- Cs2Cu3FeO4 (space group Ibam, no. 72): r2SCAN meta-GGA total magnetic moment per atom 0.5 μB/atom
- Pb5SSe2Te2 (space group R3m, no. 160), biaxial ε∥ = +1.2%, (0001) plane: optB88-vdW electron band mass 0.14 mₑ
- HgZnSe2 (space group P3m1, no. 156): DFT (PBEsol) bulk modulus B0 56 GPa
- WMoN2 (space group P-6m2, no. 187): PET-OMAD-S (machine-learned potential) formation energy -0.5 eV/atom
- Hf8O13 (space group R-3), -0.8% biaxial strain in the (10-10) plane: PET-MAD-S 1.6+D3(BJ) (machine-learned potential) volume per atom 14 Å3/atom
- Rb4ZrSe4 (space group P-43m), +1% biaxial strain in the (110) plane: DFT (PBEsol) (remark: doubtful) directionally averaged hole effective mass (harmonic mean) 5.046 mₑ
- MnFeNi2 (space group P4/mmm), -3% biaxial strain in the (001) plane, other dimensions held: MEAM (force field) energy relative to the unstrained structure 25.99 meV/atom, mean in-plane stress (negative in compression) -12.88 GPa
- cubic spinel Ge3N4: PBE+D3 electron band mass 0.17 mₑ
- PtNiGe (space group Pm, no. 6), -2% uniaxial deformation along [001]: SevenNet-0 (machine-learned potential) energy relative to the unstrained structure 0.649 meV/atom, uniaxial stress σ (positive in tension) -0.628 GPa
- TiGe (space group F-43m, no. 216), constrained to the PbGe lattice: DFT (PBE) polycrystalline longitudinal elastic wave velocity vl 2.953 km s⁻¹, polycrystalline transverse sound velocity 1.755 km s⁻¹, elastic Debye temperature θD 179.9 K
- Au2Al2Se3Te (space group C2, no. 5): HSE06 hybrid DFT calculated band-gap energy 1.7 eV
- fcc Cu: vdW-DF2 bulk modulus B0 105 GPa; vs experimental value: bulk modulus 140 GPa (fcc)
- SnGeO4 (space group Cmmm, no. 65), biaxial ε∥ = +2%, (001) plane: HSE06@PBE calculated Eg^dir 2.166 eV
- TiSi3O8 (space group C2/m, no. 12): DFT (PBE) low-frequency dielectric constant 28
- Ni8GeSi7 (space group Pm, no. 6), biaxial ε∥ = +1.5%, (100) plane: r2SCAN meta-GGA unit cell dimension a 5.094 angstrom, lattice parameter b 3.378 angstrom, cell length c 11.38 angstrom, mass per unit volume 6.263 g cm⁻³, mean nearest-neighbour (NN) spacing 2.278 angstrom, shortest Ni nearest-neighbour distance 2.266 angstrom
- antiperovskite CdCNi3: PET-OMat-S (machine-learned potential) formation energy 0.0 eV/atom